Calculated properties

Bi2SbGaTe6 (Pm)
functional: r2SCAN+rVV10+SOC
electronic density of states near the Fermi level (within about 0.2 eV): 0.075 states/eV per atom

TaAlB(001) slab (Cmcm), 6.2 Å film
functional: v2-sregTM
electronic density of states near the Fermi level (within about 0.2 eV): 0.373 states/eV per atom

Fe5Pt4Pd (P2/m)
functional: PBEsol
electronic density of states near the Fermi level (within about 0.2 eV): 0.634 states/eV per atom
spin polarization P close to the Fermi level: -37.36 %
isotropic shear modulus μ (Hill approximation): 107.7 GPa
Young's modulus (Voigt–Reuss–Hill average): 279.0 GPa
largest atomic spin magnetic moment: 2.922 μB
Hill-averaged Poisson ratio: 0.295

Pd5AuAl6(001) slab (P2/m), 19.5 Å film
functional: HSE06
electronic density of states near the Fermi level (within about 0.2 eV): 0.263 states/eV per atom

GeSb2Te4 (R-3m), (10-11) surface, 11.0 Å film
functional: LDA
electronic density of states near the Fermi level (within about 0.2 eV): 0.271 states/eV per atom

PdPS(001) slab (P2_13), 8.7 Å film
functional: r2SCAN
electronic density of states near the Fermi level (within about 0.2 eV): 0.419 states/eV per atom

Ca3Ga4Al2 (C2/m)
functional: r2SCAN+SOC
electronic density of states near the Fermi level (within about 0.2 eV): 0.342 states/eV per atom

BaAgSi(11-20) slab (P6_3/mmc), 4.4 Å film
functional: HSE06
electronic density of states near the Fermi level (within about 0.2 eV): 0.683 states/eV per atom